Relaxed structures from a DFT study of the reaction SiH2Cl2* → SiHCl2* + H* on Si-terminated NbSi2(10-12) precovered with 6.5 Br per nm²

They can include metastable forms and reference structures, such as a clean host or a free molecule. Learned potentials proposed many of the starting structures, and made any amorphous part.

A slab (Br10Nb27Si60), relaxed in rev-vdW-DF2 with the first 45 atoms held:
97
Lattice="14.3393 0 0 -4.658 10.7008 0 0 0 25" pbc="T T F"
Si 10.837 1.617 6
Si 6.56 2.243 6.037
Si -0.275 5.184 6
Si 9.787 5.81 6.037
Si 2.952 8.751 6
Si -1.325 9.377 6.037
Si 13.782 0.504 6.487
Si 2.67 4.071 6.487
Si 5.897 7.638 6.487
Nb 8.364 0.541 6.881
Si 4.105 1.081 6.863
Nb 11.592 4.108 6.881
Si 7.332 4.648 6.863
Nb 0.479 7.674 6.881
Si 10.559 8.215 6.863
Nb 0.284 2.986 7.313
Nb 3.511 6.553 7.313
Nb 6.738 10.12 7.313
Nb 1.702 0.082 7.744
Nb 4.929 3.648 7.744
Nb 8.156 7.215 7.744
Si 9.119 3.031 7.763
Si -1.993 6.598 7.763
Si 1.234 10.165 7.763
Si 12.238 1.901 8.138
Si 1.126 5.468 8.138
Si 4.353 9.035 8.138
Si 6.803 2.023 8.588
Si 2.526 2.649 8.626
Si 10.03 5.59 8.588
Si 5.753 6.216 8.626
Si -1.082 9.157 8.588
Si 8.981 9.783 8.626
Si 9.748 0.911 9.076
Si -1.364 4.478 9.076
Si 1.863 8.045 9.076
Nb 4.331 0.947 9.47
Si 0.071 1.487 9.451
Nb 7.558 4.514 9.47
Si 3.298 5.054 9.451
Nb 10.785 8.081 9.47
Si 6.525 8.621 9.451
Nb 10.589 3.393 9.901
Nb -0.523 6.96 9.901
Nb 2.704 10.526 9.901
Nb 12.008 0.514 10.346
Si 5.101 3.458 10.32
Nb 0.901 4.067 10.296
Si 8.303 7.005 10.347
Nb 4.125 7.629 10.288
Si -2.821 10.55 10.318
Si 8.173 2.297 10.678
Si 11.454 5.846 10.717
Si 0.32 9.426 10.694
Si 12.864 3.12 11.122
Si 1.742 6.607 11.133
Si 2.683 2.391 11.171
Si 5.986 6.024 11.176
Si 4.954 10.195 11.208
Si 9.119 9.553 11.269
Si 5.741 1.287 11.71
Si 9.004 4.865 11.708
Si -2.166 8.44 11.74
Nb 0.325 1.422 11.967
Si 10.268 1.864 12.039
Nb 6.695 8.506 12.046
Nb 3.563 4.964 12.112
Si -0.622 5.422 12.122
Si 2.515 8.997 12.134
Nb 3.336 0.194 12.395
Nb 6.542 3.811 12.427
Nb 9.839 7.315 12.422
Nb 7.938 0.826 12.838
Nb 0.102 7.928 12.822
Si 1.23 3.955 12.9
Nb 11.27 4.303 12.868
Si 4.269 7.463 12.878
Si 12.363 1.376 12.981
Si 4.175 2.636 13.028
Si 7.491 6.285 13.09
Si -3.661 9.908 13.098
Si 8.807 3.156 13.535
Si -2.188 6.631 13.485
Si 0.95 10.25 13.503
Si 2.01 6.443 13.768
Si 4.599 9.569 13.924
Si -0.812 3.275 13.955
Br 7.115 10.093 14.353
Br 5.213 4.934 14.509
Br 3.174 1.564 14.891
Br 10.001 8.593 14.957
Br 6.633 0.649 15.299
Br 10.065 3.986 15.337
Br -1.006 7.476 15.33
Br 2.188 5.855 15.981
Br 4.476 8.849 16.116
Br -0.49 2.789 16.154
